Within PBEsol, a single Mo adatom on Cu(111) with Mn in a quarter of its top layer (remark: functionals disagree on its spin; the added element's arrangement is assumed) is found to have a nearest Cu neighbor distance in the transition-state geometry of the most favorable hop of 2.48 angstrom, an adatom z coordinate at the saddle point of the easiest hop, with the clean surface's topmost atom at z = 0 of 1.80 angstrom, a Bader charge in the transition state (TS) of the easiest hop of 0.33 e and an adatom local spin magnetic moment, magnitude, by Hirshfeld analysis at the saddle of the minimum-barrier hop of 3.53 μ_B.